1. wurtzite GaN (P63mc), interstitial W, charge +3, spin 1/2, about Cs symmetry: PBEsol on HSE06 geometries spin population summed over all Ga atoms 0.07 electrons, spin population summed over all N atoms 0.19 electrons, spin population summed over all W atoms 0.74 electrons
2. monoclinic InGaZnO4 (P2/m, No. 10), vacancy–tungsten defect pair (v_In–W_In), row-wise Ga–Zn order, spin-1/2 centre of charge +1, on the In site with 6 In–O bonds averaging 2.19 Å and the In site with 6 In–O bonds averaging 2.19 Å, symmetry close to C1: HSE06 spin population summed over all Ga atoms 0.00 electrons, spin population summed over all In atoms -0.01 electrons, spin population summed over all O atoms 1.00 electrons, spin population summed over all W atoms 0.00 electrons, spin population summed over all Zn atoms 0.01 electrons